Calculations on ordered AlP₀.₈As₀.₂(100) (Imm2) (thickness t = 7.8 Å) with HSE06@PBE yield a calculated energy band gap of 2.1 eV.
Calculations on Se-site Te in ordered InSe₀.₅S₀.₅ (P6̄m2) (sublattice concentration 1/8) with PBE+D3(BJ) yield an a of 3.973 Å, a c of 16.45 Å, a mean dopant–neighbour distance over the 3 closest atoms of 2.801 Å and a relative variation of the volume per atom of 1.406 %.
With PBEsol, we obtain for O-site P (site 1 of 2) in HfThSi₂O₈ (I4̄m2) (sublattice concentration 1/24) an a of 6.925 Å, a c of 6.230 Å, an average distance from the impurity site to its closest neighbour of 2.113 Å and a relative variation of the volume per atom of 3.283 %.
Calculations on FeNiO₂ (P4/mmm) with LDA (remark: doubtful: it includes the strain energy of another functional's geometry) yield a mixing enthalpy with respect to Fm3̄m FeO and Fm3̄m NiO of 6.988 meV per atom.
Calculations on Pt4SiGe3 (Pm) with TPSS (remark: doubtful: it includes the strain energy of another functional's geometry) yield an enthalpy of formation of -0.5 eV/atom.
Calculations on the (101̄0) surface of lonsdaleite (carbon) (P6₃/mmc) (H-terminated 6.5 Å slab) with r2SCAN+D4 yield an ionization potential of 3.3 eV.
Calculations on NiCu₂ (I4/mmm) with PBEsol yield a calculated energy band gap of 0.0 eV.
Calculations on gamma-nickel(001) (thickness t = 8.7 Å) with PET-OMat-S (machine-learned potential) yield a surface energy γ of 2.4 J/m2. Experiment gives Ni (Fm-3m) a mean surface energy of 1.81 J/m² (solid-vapor, at the melting point).